Simulation summary

crystal; symmetry; case; method; remark; result
monoclinic Rb₄AuICl₂; #10; substitutional Te impurity at the Cl site (site 2 of 2), 1 of 8 replaced; PBEsol; -; "net spin magnetic moment per cell 1 Bohr magnetons; largest on-site spin moment 0.717 Bohr magnetons"
monoclinic RuRhTe₄; #14; -; PBEsol; -; θ_D from elastic constants 329.2 K
Pt7In; Fm-3m; Cd substituting for In, 1 in 8; rev-vdW-DF2; -; near-Fermi-level density of states (DOS, window half-width ≈ 0.4 eV) 1.156 states/eV per atom
monoclinic SrSnGeO₅; #15; -; RS-DDH+SOC; -; "computed largest spacing between adjacent energy levels near the Fermi level 5.433 eV; computed E_LUMO − E_HOMO 5.433 eV"
tetragonal Sr₂RuPt₃Ge₄; #115; substitutional Ni impurity at the Pt site (4-fold site), 1 of 9 replaced; PBEsol; doubtful: it relaxed to a cell whose proportions differ from the given one's by over 8%; ΔE_sub 0.98 eV
V2W5; -; (001) film, about 14 Å thick ({310} on the underlying cubic axes), with Ta for the outermost W; WC; -; WF 3.21 eV
monoclinic Ti₂Mo₆Al; #12; -; PBEsol; without LO-TO splitting; highest phonon wavenumber at q = 0 (without LO–TO splitting) 331 cm-1
stannite Cu₂HgSnSe₄; -; substitutional Ru impurity at the Cu site, 1 of 8 replaced; r²SCAN; -; "cell length a 5.903 Å; lattice parameter c 11.44 Å; avg. dopant–NN distance (4 neighbors) 2.386 Å; lattice volume change on a per-atom basis 0.925 %"
cubic Zr₄Cu₃AuIn₄; #215; -; PBEsol; -; ΔH_mix relative to ZrAuIn (F4̄3m) and ZrCuIn (F4̄3m) 11.20 meV atom⁻¹
orthorhombic NaAuO₂(1 0 0) slab; #63; t_film = 9.0 Å; r²SCAN; -; surface energy per unit area 0.29 J m⁻²
tetragonal V₅W₂Cr; #139; substitutional Ni impurity at the Cr site, 1 of 4 replaced; r²SCAN; -; ΔE_sub -0.55 eV
monoclinic CaNb₂O₆(0 1 0) slab; #12; t_film = 3.8 Å; PBEsol; -; ionization potential (IP) 7.22 eV